Calculated properties

Q: What does r2SCAN+rVV10 give for a surface Si atom (bonded to 3 Si, and to O of the adsorbate; 0.8 Å below the adsorbate-free surface's top heavy atom) beside reacted MoO2Cl2 (split into Cl2MoO (on H and Si) and O (on Si)) on Si(111), with one H on each top Si atom (coverage 0.87 per nm²) (remark: other products may be lower)?
A: The smallest bond length d(Si–Si) is 2.31 Å, the longest Si-Si bond distance is 2.36 Å and the silicon–oxygen bond distance to the adsorbate is 1.72 Å.